Computed values

Crystal; Space group; Case; Functional; Remark; Result
cubic intermetallic NbAg3; Pm-3m; in the VAg3 lattice; MACE-MPA-0 (machine-learned potential); -; lowest zone-center optical phonon frequency (negative if imaginary) 99.25 1/cm
B2 CoGa; -; +1% equibiaxial strain in (110); PBE; -; lowest zone-center optical phonon frequency (negative if imaginary) 211.8 1/cm
CdPbSTe; R3m; -; PET-OMat-S (machine-learned potential); -; lowest zone-center optical phonon frequency (negative if imaginary) 26.87 1/cm
PbBr2; P63mc; -; LDA; -; lowest zone-center optical phonon frequency (negative if imaginary) 20.69 1/cm
monoclinic SbB3O6; C2; -; SevenNet-l3i5 (machine-learned potential); -; lowest zone-center optical phonon frequency (negative if imaginary) 117.9 1/cm
Cs2HF; R-3m; -1.2% uniaxial strain along [0001]; LDA; doubtful; lowest zone-center optical phonon frequency (negative if imaginary) 48.50 1/cm
NiAs-type ScTe; P63/mmc; +1% biaxial strain in the (0001) plane; PBE; -; lowest zone-center optical phonon frequency (negative if imaginary) 117.2 1/cm
orthorhombic GaAl2As2Sb; Imm2; -; MACE-MPA-0+D3(BJ) (machine-learned potential); -; lowest zone-center optical phonon frequency (negative if imaginary) 72.82 1/cm
rhombohedral AsSbSe3; R3m; -; PBE+D3(BJ); -; lowest zone-center optical phonon frequency (negative if imaginary) 57.32 1/cm
antifluorite Li2Se; Fm-3m; +1.5% biaxial strain in the (110) plane, other dimensions held; PBE; -; "lowest zone-center optical phonon frequency (negative if imaginary) 250.1 1/cm; average high-frequency dielectric constant 4.329; zero-frequency electronic refractive index (directional average) 2.081"
tetragonal barium zirconium titanium oxide (Ba2ZrTiO6); P4mm; -; PBE; -; "lowest zone-center optical phonon frequency (negative if imaginary) -306.2 1/cm; average high-frequency dielectric constant 5.662; zero-frequency electronic refractive index (directional average) 2.380"
ZrSe2; -; sheet; PET-MAD-S 1.6+D3(BJ) (machine-learned potential); -; lowest zone-center optical phonon frequency (negative if imaginary) 115.2 1/cm
trigonal indium gallium antimonide (InGa3Sb4); P3m1; -; PET-MAD-S 1.6 (machine-learned potential); -; lowest zone-center optical phonon frequency (negative if imaginary) 20.94 1/cm
wurtzite ZnSe; P63mc; +0.75% biaxial strain in the (0001) plane; PBEsol; -; lowest zone-center optical phonon frequency (negative if imaginary) 52.56 1/cm
tetragonal intermetallic Ti2Ta2Ru5Ni; P4mm; -; PET-OMat-S (machine-learned potential); -; lowest zone-center optical phonon frequency (negative if imaginary) 51.97 1/cm
trigonal yttrium scandium gallium nitride (YScGaN3); P3m1; -; PBEsol; -; "lowest zone-center optical phonon frequency (negative if imaginary) 93.54 1/cm; average high-frequency dielectric constant 9.818; zero-frequency electronic refractive index (directional average) 3.133"
trigonal HfSiC2; P3m1; -; MACE-MPA-0 (machine-learned potential); -; lowest zone-center optical phonon frequency (negative if imaginary) 23.00 1/cm
rhombohedral calcium strontium oxide (CaSr3O8); R-3; -; SevenNet-l3i5 (machine-learned potential); -; lowest zone-center optical phonon frequency (negative if imaginary) 90.49 1/cm
trigonal intermetallic Zr2MoWFe8; P3m1; -; PET-OMat-S (machine-learned potential); -; lowest zone-center optical phonon frequency (negative if imaginary) 59.05 1/cm
CoCO3; R-3c; +3% uniaxial strain along [0001], other dimensions held; PBE; -; lowest zone-center optical phonon frequency (negative if imaginary) 152.0 1/cm
2H-CuInO2; -; -1.2% equibiaxial strain in (0001); LDA; -; lowest zone-center optical phonon frequency (negative if imaginary) 37.88 1/cm
Al4PAs3; R3m; -3% biaxial strain in the (0001) plane; PBEsol; -; "lowest zone-center optical phonon frequency (negative if imaginary) 55.68 1/cm; average high-frequency dielectric constant 9.136; zero-frequency electronic refractive index (directional average) 3.022"
perovskite KMgH3; -; (001) plane strained biaxially by +1.5%, remaining dimensions unchanged; PBE; -; lowest zone-center optical phonon frequency (negative if imaginary) 173.6 1/cm
2H-Ge; -; -; PBEsol; -; lowest zone-center optical phonon frequency (negative if imaginary) 48.28 1/cm